Calculated properties

r2SCAN with HSE06's shift run on amorphous Ti50Ta30Zr20 oxide (remark: a learned potential made the glass) finished: theoretical Tauc-plot optical bandgap = 4.22 eV, RI at 633 nm = 2.269
r2SCAN+rVV10 run on amorphous 85TiO2-15TeO2 (mol%) (remark: a learned potential made the glass) finished: density = 4.202 g/cm³, elastic modulus = 99.6 GPa, average cation coordination number = 5.39, mean bond length = 1.939 Å, formation energy = -2.95 eV atom⁻¹
r2SCAN+rVV10 run on amorphous Ge8Se52Te40 (remark: a learned potential made the glass) finished: density = 4.916 g/cm³, elastic modulus = 15.4 GPa, mean coordination number ⟨r⟩ = 2.27, mean bond length = 2.550 Å, formation energy = 0.0335 eV atom⁻¹
r2SCAN+rVV10 run on amorphous Zr50Bi25Pb15Ti10 oxide (remark: a learned potential made the glass) finished: density = 6.675 g/cm³, elastic modulus = 80.1 GPa, average cation coordination number = 5.75, mean bond length = 2.190 Å, formation energy = -2.80 eV atom⁻¹
r2SCAN+rVV10 run on amorphous Si87B13 oxynitride with 57% N (remark: a learned potential made the glass) finished: density = 2.684 g/cm³, elastic modulus = 161 GPa, average cation coordination number = 3.88, mean bond length = 1.674 Å, formation energy = -1.73 eV atom⁻¹
DFT-r2SCAN run on a-Ge35Se50Te15 (remark: a learned potential made the glass) finished: DC dielectric constant = 13.1
DFT-r2SCAN run on amorphous 67.5SiO2-10.7K2O-7.7P2O5-14.2GeO2 (mol%) (remark: a learned potential made the glass) finished: DC dielectric constant = 5.05
r2SCAN+rVV10 run on amorphous Hf50Ti42Zr8 oxide (remark: a learned potential made the glass) finished: density = 6.893 g/cm³, elastic modulus = 126 GPa, average cation coordination number = 6.13, mean bond length = 2.045 Å, formation energy = -3.54 eV atom⁻¹